DFT results

| Crystal | Symmetry | Method | E_form [eV per atom] |
|---|---|---|---|
| FrCeCuS₃ | Cmcm | r2SCAN+rVV10 | -1.6 |
| K₂Bi₂PaS₆ | C2/m | r2SCAN+rVV10 | -1.2 |